We ran a mean-field microkinetic model on rev-vdW-DF2 (worse than guessing on published processes) on thermal ALD of ruthenium films on Ru(10-15) from the amidinate precursor Ru(Me-amd)2(CO)2 with O2 as the second reactant (doses: 10 Pa for 2 s then 100 Pa for 10 s, with 5 s purges, Me-amd: N,N'-dimethylacetamidinate) (remark: this model missed its lab check; every site acts as a step edge in the model; the precursor already loosens a ligand as it lands; the model has no sink for the precursor's carbon, so any that stays limits growth; saturation is unsure, as dense layers rebuild the surface; by-products leave only because the model's crowding weakens their binding; self-limited growth) and found that its net Ru loading per cycle at T = 300 °C is 16 atoms/nm² and its net Ru loading per cycle at T = 400 °C is 13 atoms/nm².